{"compound": "surface reaction BH₂OC(CH₃)(CHC(CH₃)(O))_ads → acac_ads + BH₂_ads on Ir(211)", "system": "acac: acetylacetonate", "method": "harmonic transition-state theory on RPBE//rev-vdW-DF2", "remark": "the barrier may be far too high, as the path may not begin at the reactant's lowest pose; the saddle is mainly another motion than the bond's breaking; further bonds break past the saddle", "log10 of the reverse reaction rate per site in s⁻¹ at unit coverages and 300 °C": 1.9, "log10 of the reactive sticking coefficient at 300 °C": -3.7}
{"compound": "the reaction H2O2* → OOH* + H* on Rh(111)", "method": "harmonic transition-state theory on r2SCAN+rVV10//rev-vdW-DF2", "remark": "the same calculation in rev-vdW-DF2 missed its lab check on barriers; a bond is so stretched that an adsorbate may be little more than its pieces; only an estimate, as no saddle converged; the slab's lower magnetic state isn't used; further bonds break past the saddle", "log10 of the reverse reaction rate per site in s⁻¹ at unit coverages and 300 °C": 5.8}
{"compound": "reaction chd* → cyclo[CH2CHCHCHCHCH]* + H* on Si-terminated C49-TiSi2(021) (axes a < c < b)", "system": "chd: 1,3-cyclohexadiene", "method": "harmonic transition-state theory on RPBE//rev-vdW-DF2", "remark": "the surface itself rearranges", "log10 of the reverse reaction rate per site in s⁻¹ at unit coverages and 300 °C": 8.4}
{"compound": "reaction Ru(dmbd)(CO)3* → Ru(dmbd)(CO)2* + CO* on Ru(10-15)", "system": "dmbd: 2,3-dimethylbutadiene", "method": "harmonic transition-state theory on optB88-vdW//rev-vdW-DF2", "remark": "the same calculation in rev-vdW-DF2 missed its lab check on barriers; a bond is so stretched that an adsorbate may be little more than its pieces; it probably has a faster way to split", "log10 of the reverse reaction rate per site in s⁻¹ at unit coverages and 300 °C": -7.3}
{"compound": "surface step NH₃* + O* → NH₂* + OH* on γ-TiAl(110) terminated by Al", "method": "harmonic transition-state theory on rev-vdW-DF2", "remark": "this method missed its lab check on barriers; the surface itself rearranges", "log10 of the reverse reaction rate per site in s⁻¹ at unit coverages and 300 °C": 8.3}
{"compound": "bond scission in C₂H₅* forming C₂H₄* + H* on Al-terminated θ-CuAl₂(001) after preadsorption of 10.9 O atoms nm⁻²", "system": "A = 1.46 nm²", "method": "harmonic transition-state theory on optB88-vdW//rev-vdW-DF2", "remark": "the same calculation in rev-vdW-DF2 missed its lab check on clean surfaces' barriers; the surface itself rearranges; the layer rearranges into a higher form than its reference, and a lower one may exist; the layer has a lower arrangement that the search missed; may include a further rebuilding of the surface", "log10 of the reverse reaction rate per site in s⁻¹ at unit coverages and 300 °C": 9.0}
{"compound": "*Si₂H₆ → *SiH₃SiH₂ + *H on Mo(110) predosed with fluorine to 7.1 atoms nm⁻²", "system": "A = 1.12 nm²", "method": "harmonic transition-state theory on optB88-vdW//rev-vdW-DF2", "remark": "the same calculation in rev-vdW-DF2 missed its lab check on clean surfaces' barriers; the layer rearranges into a higher form than its reference, and a lower one may exist; an adsorbate has partly split; the barrier may be far too high, as the path may not begin at the reactant's lowest pose", "log10 of the reverse reaction rate per site in s⁻¹ at unit coverages and 300 °C": 1.6}
{"compound": "reaction Co(acac)3* → Co(CH3C(O)CHC(CH2)O)(acac)2* + H* on Al/Co-terminated CoAl(110)", "system": "acac: acetylacetonate", "method": "harmonic transition-state theory on RPBE//rev-vdW-DF2", "remark": "close to its periodic image, so may depend on the cell's size", "log10 of the reverse reaction rate per site in s⁻¹ at unit coverages and 300 °C": 10.8}